* monoclinic CuAl (001)/cubic Ag2O (110): r²SCAN+rVV10 shortest distance across 1.75 Å, interface dipole -0.392 eV
* fcc Au (100)/orthorhombic TaVO5 (100): r²SCAN+rVV10 shortest distance across 2.36 Å, interface dipole -0.651 eV
* cubic YPt3 (100)/orthorhombic MgB4 (101): r²SCAN+rVV10 shortest distance across 2.07 Å, interface dipole 2.03 eV
* cubic YB6 (110)/cubic PbTiO3 (100): r²SCAN+rVV10 shortest distance across 1.43 Å, interface dipole 1.78 eV